Calculated properties

At the revTPSS level, Pd3Pt2NiSi2Ge (Pm) (remark: doubtful: it includes the strain energy of another functional's geometry) shows a Pd3Pt2NiGe3–Pd3Pt2NiSi3 mixing energy (Pm endmembers as reference) of -13.23 meV per atom.